Simulation summary

According to r2SCAN, one H sitting in an O vacancy of amorphous Ga-Zn oxide having Ga:Zn = 1:1 (H bound to a pair of Zn atoms at distances of 1.60 and 1.92 Å, q = -1, no O closer to H than the one at 2.51 Å) (remark: a learned potential made the glass; this method's wavenumbers just missed their lab check) has a highest harmonic wavenumber of H of 1628 cm⁻¹ and a Bader atomic charge of H of -0.43 e.
At the r2SCAN level, H_i defect in amorphous In-Ga-Zn oxide, cation ratio In:Ga:Zn = 5:1:3 (H bound to a pair of In atoms at distances of 1.78 and 2.06 Å, q = -1, no O closer to H than the one at 2.39 Å) (remark: a learned potential made the glass; this method's wavenumbers just missed their lab check) shows a highest harmonic wavenumber of H of 1711 cm⁻¹ and a Bader atomic charge of H of -0.44 e.
According to r2SCAN, interstitial hydrogen in low-density amorphous InGaZnO4 (5.53 g/cm³) (Zn–H–In bridge in charge state -1, Zn–H 1.75 Å, H–In 1.95 Å, min. H···O separation 2.62 Å) (remark: a learned potential made the glass; this method's wavenumbers just missed their lab check) has a highest harmonic wavenumber of H of 1443 cm⁻¹ and a Bader atomic charge of H of -0.47 e.
At the r2SCAN level, one H atom captured in an O vacancy in a-InGaZnO_x (In:Ga:Zn = 2:1:1) (defect charge state -1, H forming bonds of 1.70 Å with Zn and of 1.85 and 2.26 Å with In, minimum H–O separation 2.37 Å) (remark: a learned potential made the glass; this method's wavenumbers just missed their lab check) shows a highest harmonic wavenumber of H of 1546 cm⁻¹ and a Bader atomic charge of H of -0.47 e.
According to r2SCAN, amorphous indium gallium oxide (In:Ga = 1:2 in atomic ratio) with interstitial hydrogen (H bound to a pair of Ga atoms at distances of 1.52 and 1.89 Å, q = -1, no O closer to H than the one at 2.31 Å) (remark: a learned potential made the glass; this method's wavenumbers just missed their lab check) has a highest harmonic wavenumber of H of 2132 cm⁻¹ and a Bader atomic charge of H of -0.42 e.
According to r2SCAN, H at an interstitial site in a-In2O3 (q = -1, H bound to 3 In at 1.84/2.02/2.18 Å, closest H···O contact 2.36 Å) (remark: a learned potential made the glass; this method's wavenumbers just missed their lab check) has a highest harmonic wavenumber of H of 1608 cm⁻¹ and a Bader atomic charge of H of -0.47 e.
According to r2SCAN, H_i defect in amorphous In-Ga-Zn oxide, cation ratio In:Ga:Zn = 3:1:2 (H bound to a pair of In atoms at distances of 1.79 and 2.06 Å, q = -1, no O closer to H than the one at 2.52 Å) (remark: a learned potential made the glass; this method's wavenumbers just missed their lab check) has a highest harmonic wavenumber of H of 1605 cm⁻¹ and a Bader atomic charge of H of -0.43 e.
According to r2SCAN, amorphous indium gallium oxide (In:Ga = 1:1 in atomic ratio) with interstitial hydrogen (Ga–H–In bridge in charge state -1, Ga–H 1.70 Å, H–In 2.00 Å, min. H···O separation 2.48 Å) (remark: a learned potential made the glass; this method's wavenumbers just missed their lab check) has a highest harmonic wavenumber of H of 1570 cm⁻¹ and a Bader atomic charge of H of -0.49 e.
At the r2SCAN level, interstitial H in amorphous In-Ga oxide (In:Ga = 3:1) (charge -1, with H bonded to In at 1.84 Å, In at 2.00 Å, and 2.33 Å from the nearest O) (remark: a learned potential made the glass; this method's wavenumbers just missed their lab check) shows a highest harmonic wavenumber of H of 1489 cm⁻¹ and a Bader atomic charge of H of -0.44 e.
According to r2SCAN, one H atom captured in an O vacancy in a-InGaZnO_x (In:Ga:Zn = 1:4:1) (H bound to a pair of Ga atoms at distances of 1.63 and 1.82 Å, q = +1, no O closer to H than the one at 2.50 Å) (remark: a learned potential made the glass; this method's wavenumbers just missed their lab check) has a highest harmonic wavenumber of H of 1763 cm⁻¹ and a Bader atomic charge of H of -0.47 e.
According to r2SCAN, one H atom captured in an O vacancy in a-InGaZnO_x (In:Ga:Zn = 2:1:2) (defect charge +1, Ga–H bond of 1.57 Å, H to nearest O 2.52 Å) (remark: a learned potential made the glass; this method's wavenumbers just missed their lab check) has a highest harmonic wavenumber of H of 1873 cm⁻¹ and a Bader atomic charge of H of -0.45 e.
At the r2SCAN level, an O vacancy holding one H in amorphous In-Ga-Zn oxide (In:Ga:Zn = 3:2:1) (charge -1, with H bonded to Zn at 1.71 Å, Zn at 1.76 Å, and 2.55 Å from the nearest O) (remark: a learned potential made the glass; this method's wavenumbers just missed their lab check) shows a highest harmonic wavenumber of H of 1463 cm⁻¹ and a Bader atomic charge of H of -0.47 e.
According to r2SCAN, amorphous gallium zinc oxide (Ga:Zn = 1:2 in atomic ratio) with interstitial hydrogen (H bound to a pair of Zn atoms at distances of 1.64 and 1.79 Å, q = -1, no O closer to H than the one at 2.46 Å) (remark: a learned potential made the glass; this method's wavenumbers just missed their lab check) has a highest harmonic wavenumber of H of 1552 cm⁻¹ and a Bader atomic charge of H of -0.45 e.
At the r2SCAN level, one H sitting in an O vacancy of amorphous In-Ga oxide having In:Ga = 1:5 (H bound to a pair of Ga atoms at distances of 1.67 and 1.75 Å, q = +1, no O closer to H than the one at 2.66 Å) (remark: a learned potential made the glass; this method's wavenumbers just missed their lab check) shows a highest harmonic wavenumber of H of 1662 cm⁻¹ and a Bader atomic charge of H of -0.45 e.
At the r2SCAN level, one H sitting in an O vacancy of amorphous In-W oxide having In:W = 14:1 (defect charge +1, W–H bond of 1.78 Å, H to nearest O 2.41 Å) (remark: a learned potential made the glass; this method's wavenumbers just missed their lab check) shows a highest harmonic wavenumber of H of 1696 cm⁻¹ and a Bader atomic charge of H of -0.42 e.
At the r2SCAN level, amorphous gallium zinc oxide (Ga:Zn = 1:5 in atomic ratio) with interstitial hydrogen (H bound to a pair of Zn atoms at distances of 1.63 and 1.69 Å, q = -1, no O closer to H than the one at 2.72 Å) (remark: a learned potential made the glass; this method's wavenumbers just missed their lab check) shows a highest harmonic wavenumber of H of 1673 cm⁻¹ and a Bader atomic charge of H of -0.45 e.